Computed values

## MnRhCoGa [F-43m]
r²SCAN results
B0: 170 GPa

## Sr2TaO4 [I4/mmm]
MACE-MPA-0 (machine-learned potential) results
Hill shear modulus: 53.79 GPa
Young's modulus E in the Hill approximation: 141.5 GPa
c11: 242.0 GPa
c12: 65.52 GPa
c13: 80.92 GPa
c33: 208.9 GPa

## Ba5TaN4F2 [Cm]
vdW-DF2 results
near-Fermi-level density of states (DOS, window half-width ≈ 0.4 eV): 0.232 states/eV per atom

## Cs4Pd2TeSe3 [Pm]
r²SCAN results
heat of formation: -1.0 eV/atom

## ScCu4Al [F-43m], neutral Sc-on-Cu antisite, 24-atom cell
LDA results
near-Fermi-level density of states (DOS, window half-width ≈ 0.4 eV): 0.423 states/eV per atom

## Cs2Li3GaO4 [Ibam], Mn substituting for Li (site 2 of 2), 1 in 12
PBEsol results
remark: doubtful: the moment doesn't fit the electron count, so bands are partly filled on this k-mesh
calculated widest DOS gap near the Fermi level EF: 1.612 eV
calculated energy gap between occupied and unoccupied states: 0.000 eV

## SrAg6Zn6 [C2/m], V(Zn)× (site 1 of 2), 26 atoms/cell
AM05 results
near-Fermi-level density of states (DOS, window half-width ≈ 0.4 eV): 0.331 states/eV per atom

## VMn2Zn [P4/mmm]
PBEsol results
remark: doubtful
heat of formation: -0.1 eV/atom

## Be3ZnS2Se2 [Cmm2], As(S), 1 out of 8
r2SCAN0 results
remark: doubtful
calculated widest DOS gap near the Fermi level EF: 1.829 eV

## Y4ScAu5 [P4/mmm], (110) slab, 4.9 Å slab
HISS results
remark: doubtful: it includes the strain energy of another functional's geometry
surface energy γ: 1.1 J m-2

## SrCdAsI [R-3m], sheet, 1 layer
HSE06+D3 results
conduction band minimum below the vacuum level: 4.5 eV

## NiAgCu2 [R3m]
PBEsol results
heat of formation: 0.1 eV/atom